First-principles data

## zinc-blende GaAs in F-43m, O on As's site, charge 0, spin 1/2, about C3v symmetry, nucleus: As with 4 Ga at 2.44 to 2.46 Å, 2.46 Å from the atom with the most spin, mean of 3 alike
HSE06 results
remark: this charge is never the stable one
quadrupole coupling constant e²qQ/h of ⁷⁵As: 17.4 MHz
electric field gradient asymmetry parameter: 0.50
site spin magnetisation (Voronoi-cell integration): 0.053 electrons
integrated s spin density inside the atomic PAW sphere: 0.004 electrons
p contribution to the site's PAW-sphere spin magnetisation: 0.020 electrons
d contribution to the site's PAW-sphere spin magnetisation: 0.002 electrons